Q: What does PET-OMat-S (machine-learned potential) give for In2AlNAs2 (I-4m2) (-0.5% biaxial strain in the (001) plane)?
A: The strain energy is 0.395 meV/atom and the average in-plane stress (tensile positive) is -0.569 GPa.

Q: What does DFT (PBEsol) give for Be2ZnHgS4 (P-42m) (+1% biaxial strain in the (001) plane)?
A: The strain energy is 1.117 meV/atom and the average in-plane stress (tensile positive) is 0.994 GPa.